Ni3Ge [I4/mmm], (100) surface, 5.4 Å film | r2SCAN | average nearest-neighbor distance 2.407 Å | film thickness measured between the outermost atomic centers 3.722 Å | shortest nearest-neighbor distance 2.375 Å